| Crystal | System | Method | Remark | lg of the substrate-to-substrate uptake rate ratio, W(110) divided by SiOCH, T = 150 °C | lg of the substrate-to-substrate uptake rate ratio, W(110) divided by SiOCH, T = 250 °C | lg of the substrate-to-substrate uptake rate ratio, W(110) divided by SiOCH, T = 350 °C |
|---|---|---|---|---|---|---|
| adsorbate-free W(110) against model SiOCH (methylated a-SiO2, 2.8 Si-bound CH3 and 1.4 OH per square nanometre) | initial uptake of tetrakis(dimethylamido)hafnium after the inhibitor aniline (100 Pa; a layer with a one-molecule gap in each cell wherever it stays), precursor at 10 Pa | transition-state theory on r2SCAN+rVV10 (no better than guessing on published processes) | this method missed its lab check on sticking probabilities; first steps on ideal surfaces, not a film's selectivity; one patch of a glass that a learned potential made; the slab may have a lower form; this approach missed its lab check on selectivity; uptake on SiOCH is rough; uptake on W(110) may be too high | 0.0 | 0.0 | 0.0 |